Q: What does DFT (r2SCAN) give for rhombohedral Pd3S8 (R-3)?
A: The theoretical band gap is 0.00 eV.

Task: estimate the HSEsol result for triclinic Mg3Cd8ZnTe12 (P1).
Answer: theoretical band gap 1.95 eV

Q: What does r2SCANh give for GaAl31C16Se8S8 (P1)?
A: The theoretical band gap is 2.40 eV.

Task: estimate the DFT (r2SCAN) result for monoclinic ordered Cd0.5Zn0.5Te (C2/m).
Answer: theoretical band gap 0.00 eV

Task: estimate the hybrid DFT (HSE06) result for rhombohedral LuScN2 (R-3m).
Answer: theoretical band gap 0.83 eV

Q: What does hybrid DFT (HSE06) give for orthorhombic ZnInON (Pca21)?
A: The theoretical band gap is 1.36 eV.

Q: What does hybrid DFT (HSE06) give for tetragonal Sr16Y8Ta7SbO48 (I4/m)?
A: The theoretical band gap is 5.49 eV.

Q: What does DD-r2SCANH with spin-orbit coupling give for cubic CuBC4N4 (P-43m)?
A: The theoretical band gap is 6.31 eV.

Q: What does hybrid DFT (HSE06) give for trigonal BaMg2O3 (P-3m1)?
A: The theoretical band gap is 2.74 eV.

Q: What does hybrid DFT (HSE06) give for Cd3Te2S (Imm2)?
A: The theoretical band gap is 1.42 eV.

Task: estimate the hybrid DFT (HSE06) result for rhombohedral CaC2O2N2 (R3c).
Answer: theoretical band gap 5.12 eV

Q: What does r2SCANh give for ScGa15Mo8O48 (Fmm2)?
A: The theoretical band gap is 1.92 eV.